DFT results

Within DFT-HSE06, V_O defect in amorphous In-Si-Zn oxide, In/Si/Zn = 3/1/2 (mean over 3 sites with 2 In + 2 Zn around the O site) (remark: a learned potential made the glass; probably too shallow; leaves out levels buried in the valence band; some of its traps are shallow in r2SCAN, and may ionise in a larger cell) is found to have an occupied Kohn–Sham defect level relative to the CBM, q = 0 of -1.00 eV.